Computed values

Compound; Symmetry; Functional; Result
tetragonal NbReO6; I4, #79; r2SCAN+rVV10; energy above the lowest-energy combination of other phases 22 meV per atom
orthorhombic GeIBr; Pmmn, #59; r2SCAN+D4; energy above the lowest-energy combination of other phases 47 meV per atom
trigonal LiGe2S; P-3m1, #164; HSE06; energy above the lowest-energy combination of other phases 42 meV per atom
trigonal CuNbCl6; P3, #143; r2SCAN+D4; energy above the lowest-energy combination of other phases 18 meV per atom
orthorhombic BaTaNbO6; Pmc21, #26; r2SCAN; energy above the lowest-energy combination of other phases 1 meV per atom
NaTe; Cmcm; r2SCAN+rVV10; energy above the lowest-energy combination of other phases 72 meV per atom
Ge2TeI2; P-3m1; r2SCAN+rVV10; energy above the lowest-energy combination of other phases 25 meV per atom
monoclinic Li3BN2 (lithium nitridoborate); C2/m, #12; r2SCAN+rVV10; energy above the lowest-energy combination of other phases 18 meV per atom
tetragonal TeO2 (tellurium dioxide); P-421m, #113; r2SCAN; energy above the lowest-energy combination of other phases 7 meV per atom
hexagonal BaPd3Ga2; P6/mmm, #191; r2SCAN; "energy above the lowest-energy combination of other phases -53 meV per atom; N(E_F) 0.22 per eV per atom"
orthorhombic LiSn; Pmma, #51; r2SCAN; "energy above the lowest-energy combination of other phases 16 meV per atom; N(E_F) 0.26 per eV per atom"
cubic Cs3InF6; Fm-3m, #225; r2SCAN; energy above the lowest-energy combination of other phases 19 meV per atom
tetragonal Na3NdBi4; P4/mmm, #123; r2SCAN+rVV10; "energy above the lowest-energy combination of other phases 45 meV per atom; N(E_F) 0.31 per eV per atom"
LaNi2Ge; R-3m; r2SCAN; "energy above the lowest-energy combination of other phases 27 meV per atom; N(E_F) 0.61 per eV per atom"
Nb4C3S; P3m1; r2SCAN; "energy above the lowest-energy combination of other phases 36 meV per atom; N(E_F) 0.38 per eV per atom"
rhombohedral PtHfSe2S2; R-3m, #166; r2SCAN+D4; energy above the lowest-energy combination of other phases 11 meV per atom
YBiMoO6; Pca21; r2SCAN; energy above the lowest-energy combination of other phases 22 meV per atom
rhombohedral KAsF6 (potassium hexafluoroarsenate); R3m, #160; r2SCAN+rVV10; energy above the lowest-energy combination of other phases 40 meV per atom
cubic K16Si7O12; P-43n, #218; r2SCAN; energy above the lowest-energy combination of other phases 74 meV per atom
monoclinic KNaRhH5; Cm, #8; r2SCAN; energy above the lowest-energy combination of other phases 57 meV per atom
monoclinic LiPS2; C2/c, #15; HSE06+D3; energy above the lowest-energy combination of other phases 70 meV per atom
rhombohedral ZnBeP2Se6; R3, #146; r2SCAN+rVV10; energy above the lowest-energy combination of other phases 56 meV per atom
hexagonal HfN (hafnium mononitride); P63/mmc, #194; r2SCAN; "energy above the lowest-energy combination of other phases -61 meV per atom; N(E_F) 0.10 per eV per atom"
orthorhombic Pa3Ni6Ga5; Immm, #71; r2SCAN; "energy above the lowest-energy combination of other phases 61 meV per atom; N(E_F) 0.60 per eV per atom"
tetragonal Ti2Ag2Al; I4/mmm, #139; r2SCAN; "energy above the lowest-energy combination of other phases 131 meV per atom; cohesive energy (E_coh) 3.82 eV/atom; N(E_F) 0.21 per eV per atom"
Ba3Zr2Se3S4; I4/mmm; r2SCAN+rVV10; energy above the lowest-energy combination of other phases 12 meV per atom
tetragonal Y8Ru4N3; P4/mmm, #123; r2SCAN+rVV10; energy above the lowest-energy combination of other phases 27 meV per atom
tetragonal HfW2N; I4/mmm, #139; r2SCAN; "energy above the lowest-energy combination of other phases 11 meV per atom; N(E_F) 0.38 per eV per atom"
rhombohedral ordered Zr0.5Ti0.5N; R-3m, #166; r2SCAN; "energy above the lowest-energy combination of other phases 51 meV per atom; N(E_F) 0.40 per eV per atom"
LiNi2Al4; P4/mmm; r2SCAN; "energy above the lowest-energy combination of other phases 33 meV per atom; N(E_F) 0.34 per eV per atom"
rhombohedral Na2TiBr6; R-3, #148; r2SCAN+rVV10; energy above the lowest-energy combination of other phases 16 meV per atom
orthorhombic Hf2IrSi; Amm2, #38; rev-vdW-DF2; "energy above the lowest-energy combination of other phases 62 meV per atom; N(E_F) 0.58 per eV per atom"